Simulation summary

[MACE-MPA-0 (machine-learned potential)] Zn2HgTe3 (Imm2, No. 44), (0 1 0) slab, film thickness 19.7 Å: E_surf = 0.20 J m-2
[SevenNet-l3i5 (machine-learned potential)] ZnPd4Sr2Si3 (P-4m2, No. 115): bulk elastic modulus = 89 GPa
[r²SCAN+rVV10] Ni12P5 (P-1), neutral Ni-on-P antisite (10-fold site), 34-atom cell: average DOS within approximately ±0.4 eV of the Fermi level = 0.624 states/eV per atom
[r²SCAN+D3(BJ)] BiSn2In2Sb (P-4m2, No. 115) (remark: doubtful): average DOS within approximately ±0.4 eV of the Fermi level = 0.322 states/eV per atom
[PBEsol] CuPt2 (I41/amd, No. 141): computed Eg = 0.00 eV
[PBEsol] Bi5Sb7 (Cm), (010) surface, 13.2 Å film (remark: doubtful: the gap is so narrow that the bands may be crossed or inverted): computed Eg^dir = 0.321 eV
[PBEsol] PbLi2Na2Sb2 (R-3m, No. 166), (0001) slab, film thickness 8.4 Å: conduction band minimum below the vacuum level = 1.96 eV
[MACE-MPA-0 (machine-learned potential)] Ag3CuPd10Mo2 (Amm2, No. 38): modulus of rigidity (Hill average) = 62.44 GPa, Hill-averaged Young's modulus = 165.0 GPa, highest Gamma-point phonon wavenumber of the calculated cell = 215.9 1/cm, ΔE_mix vs. I4/mmm MoPd5Ag2 and I4/mmm MoPd5Cu2 = 12.80 meV atom⁻¹, Poisson's ratio (Voigt–Reuss–Hill average) = 0.321, aggregate compressional wave velocity VP = 4.655 km/s
[PBEsol] VLuO3 perovskite, (1 0 0) slab, film thickness 11.1 Å: E_surf = 1.52 J m-2
[MS-PBEl] PdPt2Ge4 (R-3m, No. 166), (11-20) slab, film thickness 7.9 Å (remark: doubtful: it includes the strain energy of another functional's geometry): E_surf = 0.98 J m-2
[PBEsol] ordered PdGeSe0.75S0.25 (P1, No. 1): V/N = 17.9 A^3/atom
[LDA] Mg9Si5 (P63/m), As substituting for Si (site 1 of 3), 1 in 10: average DOS within approximately ±0.4 eV of the Fermi level = 0.191 states/eV per atom
[r²SCAN] SnZnNi6 (P-6m2, No. 187), substitutional Ag impurity at the Ni site (AgNi) (site 2 of 2), 1/18 substitution: average DOS within approximately ±0.4 eV of the Fermi level = 0.828 states/eV per atom, largest on-site spin moment = 0.340 Bohr magnetons
[r²SCAN+rVV10] Al2AgCo (Cmme, No. 67): formation energy from the elements = -0.17 eV per atom
[LDA] Pb5Sn2Se7 (Immm), neutral Sn-on-Se antisite (site 4 of 4), 28-atom cell, from the pure elements (remark: doubtful: it includes the strain energy of another functional's geometry): defect formation enthalpy ΔHf = 2.28 eV
[HSEsol] Y2Au2Pb (P42/mnm): computed Eg = 0.00 eV
[SG4] NbRh (Pmma), (100) surface, 20.4 Å film (remark: doubtful: it includes the strain energy of another functional's geometry): E_surf = 2.52 J m-2
[HSE06] AlAgSe2 (P-4m2, No. 115), neutral Ag-on-Se antisite (AgSe), periodic cell with 32 atoms: average nearest-neighbor outward relaxation at the defect site = 0.161 Å, largest host-atom relaxation distance = 0.346 Å
[mBEEF] ordered InAs0.5Sb0.5 (P4/nmm, No. 129), (1 0 0) slab, film thickness 5.7 Å (remark: doubtful: it includes the strain energy of another functional's geometry): E_surf = 0.23 J m-2
[PET-OMat-S (machine-learned potential)] BiLa2S (R-3m, No. 166) (remark: without LO-TO splitting): ω_max(Γ) = 210 1/cm
[SevenNet-l3i5 (machine-learned potential)] 1T-NbSe2 (P-3m1, No. 164), substitutional Re impurity at the Nb site (ReNb), 1/9 substitution (remark: doubtful: it includes the strain energy of another functional's geometry): substitutional energy = 1.65 eV
[HSE06] InZr4Sc (C2/m, No. 12), substitutional Hf impurity at the Sc site (HfSc), 1/6 substitution: substitutional energy = 0.63 eV
[r²SCAN] AlAu6La2 (P-3m1, No. 164), (11-20) slab, film thickness 12.5 Å: vacuum work function = 4.24 eV
[HSE06+D3] VTe2H (R3m), sheet, 2 layers: computed Eg^dir = 1.880 eV, reciprocal of the direction-averaged inverse hole effective mass = 0.325 m₀
[PET-OMat-S (machine-learned potential)] Mg3BN3 (P63/mmc), Ta substituting for Mg (3-fold site), 1 in 24: substitutional energy = 1.70 eV
[MS0] SnPb2SeTe2 (P3m1, No. 156), (11-20) slab, film thickness 8.9 Å (remark: doubtful: it includes the strain energy of another functional's geometry): E_surf = 0.25 J m-2
[HSE06] Ga3MgCa (I-4m2, No. 119), (1 0 0) slab, film thickness 8.5 Å (remark: doubtful): average DOS within approximately ±0.2 eV of the Fermi level = 0.301 states/eV per atom
[r²SCAN+D3(BJ)-ATM] Lu2Zr2O7 (C2/m), (010) surface, 9.2 Å film: ionization energy = 6.27 eV
[rVV10] Al2CO (I-42d, No. 122), (1 1 0) slab, film thickness 6.2 Å: conduction band minimum below the vacuum level = 4.15 eV
[PBEsol] Mn4NbP2 (P42/mnm, No. 136), (0 0 1) slab, film thickness 7.2 Å: computed Eg = 0.00 eV
[PBEsol] Cs3KTe2Cl8I4 (P-4m2): computed Eg = 1.62 eV
[PBEsol] CdLi2SiSe4 (I-42m, No. 121): formation energy from the elements = -0.80 eV per atom